Ge-site Cu (CuGe) in argutite (germanium dioxide) (charge +1, spin 2, about C2v symmetry, nucleus: O with 1 Cu at 1.98 Å and 2 Ge at 1.98 to 2.04 Å, 1.98 Å from the atom with the most spin, mean of 2 alike) was studied in HSE06, where its local p-channel spin population (PAW-sphere projection) equals 0.776 electrons.